Simulation summary

## bare amorphous InGaZnO4, reaction MoO2Cl2 → MoO2Cl* + Cl* (dissociative adsorption), 1.16 nm² cell
RPBE//r2SCAN+rVV10 results
remark: not checked against measurements; one patch of a glass that a learned potential made
reactant E_ad (negative for exothermic adsorption): -0.86 eV
relative energy of the product (non-interacting reactants taken as zero): -0.76 eV
reaction energy (from the separated reactants to the product, at the best site found): -1.82 eV